| formula | system | theory | remark | result |
|---|---|---|---|---|
| HfO2 (amorphous, 6.7 surface OH per nm²) | Cl atom (bonded to Nb; Cl-Nb 2.32 Å; one of 3 alike) of intact adsorbed NbCl5, surface coverage 0.84 nm⁻² | HSE06 ΔSCF on r2SCAN+rVV10 geometries | its lab check passed, but had no case like this; one small patch, and a learned potential made the glass; a bond of the surface opens | Cl 2p3/2 core ionization energy (relative to the vacuum level of the surface with no adsorbate, calibrated using one experimental peak) 202.83 eV |
| H-covered Si(110) with one adatom bound to each topmost Si | etch step Br2(g) → Br (on a further Si) + Br (on the site's own Si), with the surface's Si-Si parted, and Si-H formed (the first reaction of Br2 near the Si-H end group's bond of (*Si)(*SiH)2SiH), lateral cell size: 1.25 nm² | r2SCAN+rVV10 | this method missed its lab check on barriers; a lower path may exist; another bond may react more easily | activation energy from the adsorbed state 0.81 eV; transition-state energy relative to the separated reactants 0.52 eV; reverse activation barrier 1.08 eV |
| O-vacancy defect near the Hf0.5Zr0.5O2(100) (orthorhombic)/SiO2 (amorphous) interface | located 1.8 Å inside the orthorhombic Hf0.5Zr0.5O2 layer from interface 1 | HSE06 | one site in one model; one charge is only metastable; the defect moves or rebonds away from this site; this method missed its lab check | E(+2/+1) − E_v, orthorhombic Hf0.5Zr0.5O2 5.91 eV |
| cubic diamond (carbon) | complex of Si at a substitutional site and Mg at a substitutional site (Si(C)–Mg(C)), charge +1, spin 1/2, about Cs symmetry, nucleus: Mg with 9 C at 1.82 to 2.12 Å and 1 Si at 2.23 Å, part of the defect, 1.85 Å from the atom with the most spin | r2SCAN on HSE06 geometries | probably depends on the cell's size; the isotropic part lacks core polarization | isotropic HFCC of magnesium-25 0.10 MHz; b(²⁵Mg) = (A∥ − a)/2 -1.54 MHz |
| hexagonal gallium nitride | complex of a S-for-N substitution and a Fe-for-Ga substitution (S(N)–Fe(Ga)), S = 5/2 center, net charge +1, symmetry ~C3v | DD-PBE0 on HSE06 geometries | - | net unpaired spin on all iron atoms combined 4.00 electrons; net unpaired spin on all gallium atoms combined 0.12 electrons; net unpaired spin on all nitrogen atoms combined 0.75 electrons; net unpaired spin on all sulfur atoms combined 0.13 electrons |
| pair of neutral Os and Ir atoms in vacuum | lowest-energy state found, zero impact parameter, as a function of c.m. collision energy | scalar-relativistic MP2 | not checked against measurements | distance of closest approach r_0 at E = 300 eV 1.000 angstrom |
| Ru(CO)4* → Ru(CO)3* + CO* on Si-precovered (14.4 nm⁻²) Ru/Si-terminated CsCl-type RuSi(110) | periodic surface cell of 0.97 square nanometres | harmonic transition-state theory on r2SCAN+rVV10//rev-vdW-DF2 | the same calculation in rev-vdW-DF2 missed its lab check on clean surfaces' barriers; an adsorbed state may be short-lived; may be too fast, as any rise to the separated fragments isn't counted | base-10 logarithm of the forward reaction rate constant in s⁻¹ at 200 °C 9.1; base-10 logarithm of the forward reaction rate constant in s⁻¹ at 300 °C 9.6; base-10 logarithm of the forward reaction rate constant in s⁻¹ at 400 °C 9.9 |
| indium gallium oxide (amorphous, 3 In per 1 Ga) | Ga atom (bonded to 5 O; 3.78 Å from the defect) at interstitial H (charge +1; as a hydroxyl; nearest metals Ga at 2.4 Å, In at 2.6 Å, In at 2.7 Å, In at 3.4 Å and In at 3.6 Å) | r2SCAN | not checked against measurements; a learned potential made the glass; without the cell's charged background, about 0.2 eV higher per unit of positive charge; with the core hole its sign may differ | initial-state ΔBE(Ga 1s) vs. the Ga mean in the defect-free film 0.23 eV; Ga 1s binding energy shift without final-state effects, relative to the same atom in the absence of the defect 0.02 eV |
| bilayer of GaSe-type GaInS2 (S-Ga-In-S from the bottom) in AbbA BaaB stacking | sites labeled bottom to top, uppercase for anions and lowercase for cations | LDA | not checked against measurements | vdW gap d_vdW (atomic plane to atomic plane) 2.951 angstrom; electrostatic potential jump from the vacuum below to the vacuum above -741.3 mV; interlayer shear frequency ω_S in the rigid-layer model 15.2 cm-1; interlayer breathing mode frequency in the rigid-layer approximation 29.8 cm-1 |
| vapor-phase ligand metathesis of MoBr4 with SiH(CH3)3 giving MoHBr3 and SiBr(CH3)3 | - | ωB97X-D3(BJ) | - | Δ_rS(298 K, 1 bar) 18.1 J/(mol K); ΔZPE of reaction -2.4 kJ/mol |
| amorphous InGaZnO_x (In/Ga/Zn molar ratio 3/2/1) | In atom (neighbours O at 2.13, 2.15, 2.16, 2.20 and 2.22 Å; H at 1.88 Å; nearest metal Ga at 3.08 Å; 1.88 Å from the defect) at an O vacancy holding two H (charge +2; as one H on metal and a hydroxyl; the missing O was bonded to 2 In and 1 Ga; nearest metals In at 2.0 Å, In at 2.1 Å, Ga at 2.8 Å, Ga at 3.0 Å and Ga at 3.4 Å) | r2SCAN | such values missed their lab check, which had only other elements; a learned potential made the glass; the sign means little, as η is near 1 | quadrupole coupling constant C_Q of ¹¹⁵In 114 MHz; EFG asymmetry parameter η 0.92 |
| single silver adatom at the B-type step edge, with its triangular microfacet, on zirconium (0001) | - | transition-state theory on PBEsol | the same calculation in r2SCAN+rVV10 missed its lab check on barriers | hop-over (roll-over) step-descent rate per path at 25 °C 7.3 s⁻¹; hop-over (roll-over) step-descent rate per path at 100 °C 1400 s⁻¹; hop-over (roll-over) step-descent rate per path at 250 °C 530000 s⁻¹; hop-over (roll-over) step-descent rate per path at 400 °C 1.4e+07 s⁻¹ |